Simulation summary

Cd6S2SeTe3 (P3m1), neutral Cd vacancy (site 6 of 6), 36-atom cell, from the pure elements | SevenNet-l3i5 (machine-learned potential) | E$_{form}$: 2.00 eV
monoclinic Ti$_{3}$MoSi$_{4}$ (Pm, monoclinic), neutral titanium vacancy defect (site 1 of 3), 32-atom cell, chemical potentials of the pure elements | MACE-MPA-0 (machine-learned potential) | E$_{form}$: 2.60 eV
SrMoF6 (Fm-3m), neutral Sr vacancy, 32-atom cell, from the pure elements | DFT-PBEsol | E$_{form}$: 5.93 eV
tetragonal Cs$_{5}$CuO$_{2}$Te (P4/mmm, tetragonal), neutral oxygen vacancy defect, 36-atom cell, chemical potentials of the pure elements | MACE-MPA-0+D3(BJ) (machine-learned potential) | E$_{form}$: 4.42 eV